Formula & Symmetry & Functional & Result \\
\hline
monoclinic AsCaS₃ & No. 14 & r2SCAN with independent particles and HSE06's gap, at long wavelengths & IPA birefringence Δn(0) in the static limit 0.059; independent-particle refractive index in the long-wavelength limit 2.39 \\
Hg6(B3O6)(BO3) & R3 & r2SCAN with independent particles and HSE06's gap, at long wavelengths & IPA birefringence Δn(0) in the static limit 0.144; independent-particle refractive index in the long-wavelength limit 2.06 \\
orthorhombic CaNaNbS₄ & No. 62 & r2SCAN+rVV10 with independent particles and HSE06's gap, at long wavelengths & IPA birefringence Δn(0) in the static limit 0.107; independent-particle refractive index in the long-wavelength limit 2.24 \\
monoclinic antimony telluroiodide & No. 12 & r2SCAN+rVV10 with independent particles and G0W0's gap, at long wavelengths & IPA birefringence Δn(0) in the static limit 0.568; independent-particle refractive index in the long-wavelength limit 3.35 \\
Ca2ZnN2 & I4/mmm & r2SCAN+rVV10 with independent particles and HSE06's gap, at long wavelengths & IPA birefringence Δn(0) in the static limit 0.492; independent-particle refractive index in the long-wavelength limit 2.38 \\
Na14F13 & Fm-3m & r2SCAN with independent particles and HSE06's gap, at long wavelengths & IPA birefringence Δn(0) in the static limit 0.000 \\
monoclinic boron sulfide & No. 8 & r2SCAN with independent particles and HSE06's gap, at long wavelengths & IPA birefringence Δn(0) in the static limit 0.518; independent-particle refractive index in the long-wavelength limit 1.97 \\